First-principles data

Within r²SCAN+rVV10 with HSE06 band edges, the Sb<sub>2</sub>TeSe<sub>2</sub>(0001) [R3m]/Dy<sub>2</sub>O<sub>3</sub>(110) [Ia-3] interface (remark: 4f levels left out) is found to have an E<sub>v</sub>(Sb<sub>2</sub>TeSe<sub>2</sub>) - E<sub>v</sub>(Dy<sub>2</sub>O<sub>3</sub>) of 1.44 eV and an E<sub>c</sub>(Sb<sub>2</sub>TeSe<sub>2</sub>) - E<sub>c</sub>(Dy<sub>2</sub>O<sub>3</sub>) of -3.55 eV.

a CdSnP<sub>2</sub>(100) [I-42d]/CuGaO<sub>2</sub>(01-12) [R-3m] stack was studied in r²SCAN+rVV10, where its interface separation energy equals 0.587 J m-2, its shortest interfacial contact distance equals 2.35 Å and its interface dipole barrier equals 0.0112 eV.